First-principles data

Crystal & Symmetry & Case & Theory & Result \\
\hline
AgMgGaTe3 & C2221 & temperature: 300 & Boltzmann equation in r²SCAN+rVV10 & orientation-averaged phonon thermal conductivity at 300 K from r²SCAN Boltzmann transport calculations 1.77 W/m·K; κ$_{lat}$ along the lowest-conductivity axis (T = 300 K, r2SCAN+rVV10) 1.40 W/m·K; ratio of largest to smallest principal lattice thermal conductivity at 300 K from the phonon Boltzmann equation at the r²SCAN level 1.43; average phonon broadening relative to mode frequency at 300 K from the BTE with the r2SCAN functional 2.42 %; relative coherence contribution to the lattice thermal conductivity at 300 K (BTE, r2SCAN) 5.30 % \\
CdZn$_{4}$S$_{5}$ & I$\bar{4}$, no. 82 & temperature: 300 & Boltzmann equation in r²SCAN & orientation-averaged phonon thermal conductivity at 300 K from r²SCAN Boltzmann transport calculations 13.68 W/m·K; lattice thermal conductivity along the least conductive direction at 300 K (r2SCAN) 12.8 W/m·K; ratio of largest to smallest principal lattice thermal conductivity at 300 K from the phonon Boltzmann equation at the r²SCAN level 1.10; average phonon broadening relative to mode frequency at 300 K from the BTE with the r2SCAN functional 1.51 %; relative coherence contribution to the lattice thermal conductivity at 300 K (BTE, r2SCAN) 1.10 % \\
AgZnInTe$_{3}$ & Cc, no. 9 & temperature: 300 & Boltzmann equation in r²SCAN+rVV10 & orientation-averaged phonon thermal conductivity at 300 K from r²SCAN Boltzmann transport calculations 2.15 W/m·K; lattice contribution to the thermal conductivity along the least conducting axis at 300 K, calculated by solving the BTE with the r²SCAN functional 2.04 W/m·K; ratio of largest to smallest principal lattice thermal conductivity at 300 K from the phonon Boltzmann equation at the r²SCAN level 1.15; r2SCAN+vdW average phonon linewidth-to-frequency ratio at 300 K 2.7 %; coherence fraction κ$_{C}$/(κ$_{P}$ + κ$_{C}$) at 300 K in vdW-corrected r2SCAN 4.58 % \\
CuCd2AlTe4 & I-42m & temperature: 300, grain: 50 & Boltzmann equation in r²SCAN+rVV10 & orientation-averaged phonon thermal conductivity at 300 K from r²SCAN Boltzmann transport calculations 4.30 W/m·K; lattice contribution to the thermal conductivity along the least conducting axis at 300 K, calculated by solving the BTE with the r²SCAN functional 3.68 W/m·K; ratio of largest to smallest principal lattice thermal conductivity at 300 K from the phonon Boltzmann equation at the r²SCAN level 1.26; average phonon broadening relative to mode frequency at 300 K from the BTE with the r2SCAN functional 1.70 %; relative coherence contribution to the lattice thermal conductivity at 300 K (BTE, r2SCAN) 2.05 %; average κ$_{lat}$ (r2SCAN+vdW, 300 K, grain size 50 nm) 1.8 W/m·K \\